DFT results

- NpF4 (I422): LAK computed difference between the direct and fundamental band gaps (LAK) 0.18 eV